At the r2SCAN level, CaO4Pt2 (space group P42/mmc) shows a density of 8.89 g/cm³, an energy above competing phases of 118 meV/atom, a cohesive energy of 4.87 eV/atom and a states at Fermi level of 0.65 per eV per atom.

According to r2SCAN+rVV10, BeCsO4V (space group P63) has a density of 3.85 g/cm³, an energy above competing phases of 20 meV/atom and a cohesive energy of 5.71 eV/atom.

At the r2SCAN level, KMnO8Se2 (space group P-1) shows a density of 3.56 g/cm³, an energy above competing phases of 30 meV/atom and a cohesive energy of 3.88 eV/atom.

According to r2SCAN+rVV10, Cu2Se4SnSr (space group Ama2) has a density of 5.48 g/cm³, an energy above competing phases of 27 meV/atom and a cohesive energy of 3.89 eV/atom.

According to r2SCAN, La5O12Re2 (space group Cmmm) has a density of 7.17 g/cm³, an energy above competing phases of 65 meV/atom, a cohesive energy of 6.68 eV/atom and a states at Fermi level of 0.20 per eV per atom.

At the r2SCAN level, half-Heusler ZrCoSb (space group F-43m) shows a density of 8.09 g/cm³, an energy above competing phases of -222 meV/atom and a cohesive energy of 5.09 eV/atom.

In experiments on C2CaO6Zn (minrecordite, R-3), the density is 3.45 g/cm³ (given as specific gravity). According to r2SCAN, C2CaO6Zn (space group I-42d) has a density of 3.29 g/cm³, an energy above competing phases of 58 meV/atom and a cohesive energy of 5.53 eV/atom.

At the r2SCAN level, Fe3Cr5O12 (space group R3) shows a density of 5.26 g/cm³, an energy above competing phases of 23 meV/atom and a cohesive energy of 5.41 eV/atom.

At the r2SCAN level, BaMn2PSi (space group P4/mmm) shows a density of 4.82 g/cm³, an energy above competing phases of 77 meV/atom, a cohesive energy of 3.99 eV/atom and a states at Fermi level of 0.27 per eV per atom.

At the r2SCAN level, Ag3O8Pd3 (space group R-3m) shows a density of 7.15 g/cm³, a cohesive energy of 3.47 eV/atom and a states at Fermi level of 0.311 per eV per atom.

According to r2SCAN, FeMn3Nb2 (space group C2) has a density of 7.91 g/cm³, an energy above competing phases of 10 meV/atom, a cohesive energy of 4.55 eV/atom and a states at Fermi level of 0.85 per eV per atom.

At the r2SCAN+rVV10 level, CsNaO6Ru2 (space group P-31m) shows a density of 4.60 g/cm³, an energy above competing phases of 20 meV/atom and a cohesive energy of 4.66 eV/atom.

According to r2SCAN, BeO3Si (space group Cc) has a density of 2.68 g/cm³, an energy above competing phases of 92 meV/atom and a cohesive energy of 6.32 eV/atom.

At the PBE level, IrOsSi2Ta2 (space group P21/m) shows a density of 14.79 g/cm³, an energy above competing phases of 1 meV/atom, a cohesive energy of 7.54 eV/atom and a states at Fermi level of 0.61 per eV per atom.

At the r2SCAN+U level, Cl6CrCuRb2 (space group P-3m1) shows a density of 3.28 g/cm³ and an energy above competing phases of 16 meV/atom.

According to r2SCAN, Nb4PRu (space group I422) has a density of 8.50 g/cm³, an energy above competing phases of 87 meV/atom, a cohesive energy of 6.42 eV/atom and a states at Fermi level of 0.84 per eV per atom.